At the DFT (r2SCAN) level, Si on In's site next to Zn on In's site in bixbyite In2O3 (Ia-3) (charge 0, on the In site with 6 O at 2.13 to 2.23 Å) (remark: such values missed their lab check) shows an initial-state O 1s binding-energy shift from the perfect crystal (one atom 1.1 Å from the defect's centre) of -0.34 eV, an initial-state O 1s binding-energy shift from the perfect crystal (one atom 2.4 Å from the defect's centre) of -0.11 eV, an initial-state O 1s binding-energy shift from the perfect crystal (one atom 2.5 Å from the defect's centre) of 0.39 eV, an initial-state O 1s binding-energy shift from the perfect crystal (one atom 2.6 Å from the defect's centre) of 0.41 eV, an initial-state O 1s binding-energy shift from the perfect crystal (one atom 2.7 Å from the defect's centre, the lower in value of 2 sorts there) of -0.32 eV and an initial-state O 1s binding-energy shift from the perfect crystal (one atom 2.7 Å from the defect's centre, the higher in value of 2 sorts there) of -0.03 eV.